DFT results

## reaction Ir(Me-amd)(CO)2* → Ir(Me-amd)(CO)* + CO* on Ir(111) precovered with 7.4 O per nm², 1.61 nm² cell, Me-amd: N,N'-dimethylacetamidinate
rev-vdW-DF2 results
remark: the barrier may be too high, as the path starts above the reactants' lowest state
length of the breaking Ir-C bond in the transition state: 2.60 angstrom
abs(ν_imag) at the TS, rigid slab: 41 cm-1
Bader charge on the adsorbate in the transition state (net): -0.05 e
zero-point energy contribution to the forward activation barrier: -0.05 eV